Computed values

Q: What does r2SCAN give for Mo2Cu3O9 (P-1) (temperature: 300 K)?
A: The frequency below which heat is carried (50%) is 49 cm-1 and the frequency below which heat is carried (90%) is 254 cm-1.

Q: What does r2SCAN give for moganite-type AlPO4 (P2/c) (at 300 K)?
A: The frequency below which heat is carried (50%) is 62 cm-1 and the frequency below which heat is carried (90%) is 234 cm-1.

Q: What does r²SCAN+U give for Mn2S3O12 (R-3) (temperature: 300 K)?
A: The frequency below which heat is carried (90%) is 156 cm-1.

Q: What does r²SCAN+U give for quadruple perovskite Fe4Cu3GdO12 (temperature: 600 K)?
A: The frequency below which heat is carried (50%) is 62 cm-1 and the frequency below which heat is carried (90%) is 277 cm-1.

Task: estimate the r2SCAN result for BaPdP2O8 (C2/m) (temperature: 300 K).
Answer: frequency below which heat is carried (50%) 73 cm-1

Q: What does r2SCAN give for KSbB2O6 (Cc) (at 300 K)?
A: The frequency below which heat is carried (90%) is 187 cm-1.

Task: estimate the r2SCAN result for In2C3N6 (R-3c) (temperature: 600 K).
Answer: frequency below which heat is carried (50%) 53 cm-1 and frequency below which heat is carried (90%) 236 cm-1

Task: estimate the r2SCAN result for PbBAsO5 (P3_1) (temperature: 300 K).
Answer: frequency below which heat is carried (50%) 150 cm-1

Task: estimate the r2SCAN result for SrCu3Sn4O12 (Im-3) (at 300 K).
Answer: frequency below which heat is carried (50%) 68 cm-1 and frequency below which heat is carried (90%) 182 cm-1

Q: What does r2SCAN give for α-EuB2O4 (temperature: 300 K)?
A: The frequency below which heat is carried (50%) is 203 cm-1 and the frequency below which heat is carried (90%) is 823 cm-1.

Q: What does r2SCAN give for Dy2O3 (Ia-3) (temperature: 600 K)?
A: The frequency below which heat is carried (50%) is 47 cm-1 and the frequency below which heat is carried (90%) is 115 cm-1.

Q: What does r2SCAN give for CdS2O7 (P2_1/c) (temperature: 300 K)?
A: The frequency below which heat is carried (50%) is 35 cm-1 and the frequency below which heat is carried (90%) is 125 cm-1.

Q: What does r2SCAN give for WNa3O4Cl (P4/nmm) (temperature: 300 K)?
A: The frequency below which heat is carried (50%) is 58 cm-1 and the frequency below which heat is carried (90%) is 280 cm-1.

Q: What does r2SCAN give for AgSO4 (P-1) (at 300 K)?
A: The frequency below which heat is carried (90%) is 186 cm-1.

Q: What does r2SCAN give for K2CaSi2O8C (P6_322) (temperature: 300 K)?
A: The frequency below which heat is carried (50%) is 116 cm-1.

Task: estimate the r2SCAN result for AgH3C5O3S (P-1) (at 300 K).
Answer: frequency below which heat is carried (90%) 92 cm-1

Q: What does r2SCAN give for LaH6P3O6 (P-1) (temperature: 300 K)?
A: The frequency below which heat is carried (90%) is 102 cm-1.

Q: What does r2SCAN give for Cu2(PO4)(OH) (P21/c) (at 300 K)?
A: The frequency below which heat is carried (50%) is 58 cm-1 and the frequency below which heat is carried (90%) is 290 cm-1.

Task: estimate the r2SCAN result for ScK2Si4O10F (I4/m) (temperature: 300 K).
Answer: frequency below which heat is carried (50%) 98 cm-1

Task: estimate the r2SCAN result for moskvinite YNa2KSi6O15 (temperature: 600 K).
Answer: frequency below which heat is carried (90%) 409 cm-1

Q: What does r2SCAN give for huntite CaMg3C4O12 (temperature: 300 K)?
A: The frequency below which heat is carried (50%) is 102 cm-1 and the frequency below which heat is carried (90%) is 235 cm-1.

Task: estimate the r²SCAN+rVV10 result for CsPO2S (P-1) (at 300 K).
Answer: frequency below which heat is carried (90%) 284 cm-1

Task: estimate the r²SCAN+U result for quadruple perovskite Fe4Cu3DyO12 (temperature: 600 K).
Answer: frequency below which heat is carried (50%) 113 cm-1 and frequency below which heat is carried (90%) 512 cm-1

Q: What does r²SCAN+U give for Co4B6O13 (I-43m) (at 600 K)?
A: The frequency below which heat is carried (50%) is 78 cm-1 and the frequency below which heat is carried (90%) is 274 cm-1.